Calculated properties

1. rhombohedral ZnInPSe [R3m]: PET-MAD-S 1.6 (machine-learned potential) bulk modulus B 61 GPa
2. monoclinic Na2CN2 [C2/m]: PBEsol bulk modulus B 44 GPa
3. Sc4Pb5Ge3 [Cm]: PET-MAD-S 1.6 (machine-learned potential) bulk modulus B 64 GPa
4. Ti2V3Si4 [P21/c]: PBEsol bulk modulus B 182 GPa
5. monoclinic CdHg6SeTe4S2 [Cm]: PBEsol bulk modulus B 47 GPa
6. monoclinic Zr6N5O [C2/m]: MACE-MPA-0 (machine-learned potential) bulk modulus B 230 GPa
7. orthorhombic MgPt3 [Cmmm]: PBEsol bulk modulus B 215 GPa
8. orthorhombic MnPt5 [Cmmm]: PBEsol bulk modulus B 257 GPa
9. tetragonal Ta2RuNiSn2 [I-42d]: r²SCAN bulk modulus B 172 GPa
10. rhombohedral BeZn3Se3S [R3m]: PBEsol bulk modulus B 72 GPa
11. hexagonal InAu2Sb [P-6m2]: PBEsol bulk modulus B 96 GPa
12. monoclinic GaS [C2/m]: rev-vdW-DF2 bulk modulus B 34 GPa; vs measured: GaS (P63/mmc): bulk modulus 37 GPa
13. TaIrNiZn [I-4m2]: PBEsol bulk modulus B 242 GPa
14. LaAgMoWO8 [I-4]: PET-OMat-S (machine-learned potential) bulk modulus B 69 GPa
15. tetragonal Cu4Ge [P4/nbm]: r²SCAN bulk modulus B 127 GPa
16. monoclinic ordered CdS0.2Te0.4Se0.4 [C2/m]: MACE-MPA-0 (machine-learned potential) bulk modulus B 45 GPa
17. rhombohedral Mn2AuN [R-3m]: PBEsol bulk modulus B 216 GPa
18. monoclinic Ga6NP3As2 [Pm]: GFN1-xTB (tight binding) bulk modulus B 66 GPa
19. orthorhombic LiRuO3 [Pnma]: PBEsol bulk modulus B 145 GPa
20. monoclinic Rb5TlCl2Br4 [Cm]: PBEsol bulk modulus B 16 GPa
21. orthorhombic PdPt5NiSn [Pmmm]: SevenNet-0 (machine-learned potential) bulk modulus B 203 GPa
22. tetragonal Rb2MoCl4Br2 [I4/mmm]: PET-OMat-S (machine-learned potential) bulk modulus B 10 GPa
23. Ba4PtAg2 [C2/m]: PBEsol bulk modulus B 23 GPa
24. tetragonal CrRu5Al4 [P4/mmm]: PBEsol bulk modulus B 231 GPa
25. hexagonal IrCo11 [P-6m2]: MACE-MPA-0 (machine-learned potential) bulk modulus B 209 GPa
26. Ta4IrCo [P4/mcc]: PBEsol bulk modulus B 249 GPa
27. tetragonal Pt2CuIn [I4/mmm]: PET-OMat-S (machine-learned potential) bulk modulus B 168 GPa
28. tetragonal TaAu4 [I4/mmm]: PET-MAD-S 1.6 (machine-learned potential) bulk modulus B 134 GPa
29. tetragonal TaW5Pt2 [P-4m2]: EAM (force field) bulk modulus B 271 GPa
30. monoclinic ordered BaGaAlSe3.5S0.5 [Cm]: r²SCAN bulk modulus B 31 GPa
31. hexagonal La3PdGa3Ge2 [P-62m]: HSE06 bulk modulus B 74 GPa
32. HfPt2S3Se3 [Cm]: MACE-MPA-0+D3(BJ) (machine-learned potential) bulk modulus B 46 GPa